{"compound": "process Ti(NH3)Br3(a) → Ti(HBr)(NH2)Br2(a) at the N/Ti-terminated TiN(100) surface", "method": "harmonic transition-state theory on r²SCAN+rVV10//rev-vdW-DF2", "remark": "the same calculation in rev-vdW-DF2 missed its lab check on barriers; further bonds break past the saddle", "log10 of the rate constant of the forward reaction in s⁻¹ at 200 °C": -5.9, "log10 of the rate constant of the forward reaction in s⁻¹ at 300 °C": -2.6, "log10 of the rate constant of the forward reaction in s⁻¹ at 400 °C": -0.2, "300 °C reverse rate constant, log10(k/s⁻¹)": 7.6}
{"compound": "pristine Cu(111)", "system": "band of the in-plane vibration of H bonded to three Cu (the higher in wavenumber of 2 such; one mode per cell) at the reacting site after the step aniline → NHPh* + H* (aniline dissociates at a bond to H), computational cell 0.9 nm² in area", "method": "GGA-PBEsol", "remark": "not checked against measurements; the product may have lower forms", "integrated IR absorption intensity per cell, polarised along the surface normal [km/mol]": 0.0}
{"compound": "(0001) face of wurtzite-structure ZnO after hydroxylation, carrying 5.6 OH bridges per nm²", "system": "O atom (in C2H5O3Zn; bonded to 2 O) of the adsorbed product of the step O-ZnEt* + O3 → O-Zn(OOOEt)* (earlier: ZnEt2 binds at O-H and loses Et as C2H6), areal coverage of 0.92 per square nanometer", "method": "r²SCAN ΔSCF on r²SCAN+rVV10 geometries", "remark": "not checked against measurements; the slab has an unscreened polarization field; the product may have lower forms; less sure, as electrons probably drifted into a level that the hole pulls down", "core-level O 1s binding-energy shift (relative to O bonded to 2 O in gaseous O3) [eV]": -10.12, "final-state (screening) part of the O 1s shift (relative to O bonded to 2 O in gaseous O3) [eV]": -2.88}
{"compound": "abstraction reaction MoBr4 + SiH3 → MoBr3 + SiH3Br in the gas phase", "method": "ωB97M-V//ωB97X-D3(BJ)", "remark": "this method missed its lab check on activation energies", "ΔH‡(298 K) from separated reactants on the quartet surface [kJ mol⁻¹]": -68.5}